* Ir1 O4 Ta1 (I4₁md), (100) slab: r²SCAN+rVV10 electron affinity χ from a semilocal functional 4.41 eV, E_vac − E_VBM (semilocal DFT) 5.81 eV
* hexagonal perovskite Ba₅Ta₄O₁₅, (0001) slab: r2SCAN meta-GGA electron affinity χ from a semilocal functional 1.48 eV, E_vac − E_VBM (semilocal DFT) 5.18 eV
* Mg1 Mn2 O6 Sn1 (R3), (2-1-16) slab: r²SCAN+U+rVV10 (remark: from the mean of two faces 0.4 eV apart; a learned potential puts a cut that couldn't be used 0.29 J/m² lower) electron affinity χ from a semilocal functional 4.85 eV, E_vac − E_VBM (semilocal DFT) 5.59 eV
* Na1 O8 S2 Sc1 (C2/m), (001) slab: r²SCAN+rVV10 electron affinity χ from a semilocal functional 1.82 eV, E_vac − E_VBM (semilocal DFT) 6.50 eV
* Cs3 Sb1 Se3 (P2₁3), (100) slab: r²SCAN+rVV10 electron affinity χ from a semilocal functional 1.47 eV, E_vac − E_VBM (semilocal DFT) 4.04 eV
* NaGaO2 (Pna21), (100) surface: r2SCAN meta-GGA electron affinity χ from a semilocal functional 2.89 eV, E_vac − E_VBM (semilocal DFT) 6.45 eV
* O4 Pb1 Zr1 (I4₁/a), (001) slab: r2SCAN meta-GGA electron affinity χ from a semilocal functional 5.35 eV, E_vac − E_VBM (semilocal DFT) 7.40 eV
* Al3 N4 Sc1 (Amm2), (100) slab: r²SCAN+rVV10 electron affinity χ from a semilocal functional 1.93 eV, E_vac − E_VBM (semilocal DFT) 5.28 eV
* SrNb2O6 (Pm-3), (100) surface: r²SCAN+rVV10 (remark: about 1.4 eV more on a face of like energy; the crystal distorts in a learned potential) electron affinity χ from a semilocal functional 3.95 eV, E_vac − E_VBM (semilocal DFT) 5.91 eV
* BeGeN2 (Pna21), (010) surface: r²SCAN+rVV10 electron affinity χ from a semilocal functional 2.37 eV, E_vac − E_VBM (semilocal DFT) 6.44 eV
* La3 O6 V1 (Cmc2₁), (110) slab: r2SCAN meta-GGA (remark: about 0.8 eV more on a face of like energy) electron affinity χ from a semilocal functional 1.07 eV, E_vac − E_VBM (semilocal DFT) 1.93 eV
* F6 Pd1 Zr1 (R-3), (01-12) slab: r²SCAN+rVV10 electron affinity χ from a semilocal functional 5.80 eV, E_vac − E_VBM (semilocal DFT) 8.33 eV
* alpha-NaAlO₂, (10-14) slab: r²SCAN+rVV10 electron affinity χ from a semilocal functional -0.37 eV, E_vac − E_VBM (semilocal DFT) 5.55 eV
* Y3Au3Sb4 (I-43d), (110) surface: r²SCAN+rVV10 (remark: about 0.4 eV less on a face of like energy) electron affinity χ from a semilocal functional 4.20 eV, E_vac − E_VBM (semilocal DFT) 4.98 eV
* Ca1 I4 Pb1 (C2/m), (100) slab: r²SCAN+rVV10 electron affinity χ from a semilocal functional 3.27 eV, E_vac − E_VBM (semilocal DFT) 6.25 eV
* Ba2 Ca1 O6 Te1 (Fm-3m), (100) slab: r2SCAN meta-GGA (remark: from the mean of two faces 1.1 eV apart; about 1.4 eV less on a face of like energy) electron affinity χ from a semilocal functional 0.77 eV, E_vac − E_VBM (semilocal DFT) 5.07 eV
* O4 Si1 Ti1 (F-43m), (100) slab: r²SCAN+rVV10 (remark: from the mean of two faces 0.4 eV apart) electron affinity χ from a semilocal functional 3.36 eV, E_vac − E_VBM (semilocal DFT) 7.95 eV
* tetragonal YOF, (101) slab: r²SCAN+rVV10 electron affinity χ from a semilocal functional 0.95 eV, E_vac − E_VBM (semilocal DFT) 6.46 eV
* Hg1 P1 (R-3m), (0001) slab: r²SCAN+rVV10 electron affinity χ from a semilocal functional 4.62 eV, E_vac − E_VBM (semilocal DFT) 5.03 eV
* ScGa3N4 (Cm), (11-1) surface: r²SCAN+rVV10 (remark: from the mean of two faces 2.2 eV apart) electron affinity χ from a semilocal functional 2.78 eV, E_vac − E_VBM (semilocal DFT) 5.36 eV
* O9 Sc1 Ta3 (P2₁/m), (10-2) slab: r²SCAN+rVV10 electron affinity χ from a semilocal functional 4.15 eV, E_vac − E_VBM (semilocal DFT) 8.01 eV
* cristobalite-type BAsO₄, (100) slab: r²SCAN+rVV10 electron affinity χ from a semilocal functional 4.86 eV, E_vac − E_VBM (semilocal DFT) 10.35 eV
* Cd4 Hg1 S5 (R3m), (11-20) slab: r²SCAN+rVV10 electron affinity χ from a semilocal functional 5.21 eV, E_vac − E_VBM (semilocal DFT) 6.11 eV
* half-Heusler ScPtSb, (110) slab: r²SCAN+rVV10 electron affinity χ from a semilocal functional 3.38 eV, E_vac − E_VBM (semilocal DFT) 4.13 eV